formula  symmetry  case  functional  remark  highest phonon wavenumber at q = 0 (without LO–TO splitting) [cm^-1]
Ag-In compound AgIn  P4/mmm  (001) plane strained biaxially by +3.6%, remaining dimensions unchanged  LDA  without LO-TO splitting  108